First-principles data

| compound | space group | functional | result |
|---|---|---|---|
| PdGeTeO6 | P-31c | DFT-r2SCAN | bulk over shear modulus 2.06; longitudinal sound speed 6.20 km/s; transverse sound speed 3.36 km/s; mean sound speed 3.75 km/s; Debye temperature 496 K; minimum lattice thermal conductivity 1.4 W/(m K) |
| YPtSi | P-6m2, #187 | DFT-r2SCAN | mean Bader charge (Y) 1.86 e; mean Bader charge (Pt) -2.07 e; mean Bader charge (Si) 0.21 e |
| C5H13ClN2O2 | P21 | r2SCAN+rVV10 | electrons per atom (filled shells, N 2p) 3.9; band centre from the valence band top (filled shells, N 2p) -6.92 eV; electrons per atom (filled shells, Cl 3p) 5.7; band centre from the valence band top (filled shells, Cl 3p) -0.39 eV |
| Sr3Al2P4 | C2/c | DFT-r2SCAN | distance to the next valence band 0.33 eV |
| CoNiRhPt | I-4m2, #119 | DFT-r2SCAN | states at the Fermi level 0.69 per eV per atom |
| VRh8 | I4/mmm, #139 | DFT-r2SCAN | interband ε2 (3 eV) 18; interband ε2 (5 eV) 4.4 |
| Mg8InAl2 | Imm2 | DFT-r2SCAN | interband ε2 (3 eV) 6.7; interband ε2 (5 eV) 1.1 |
| La5BiAs4 | R-3m | DFT-HSE06 | theoretical band gap with spin-orbit coupling 0.00 eV |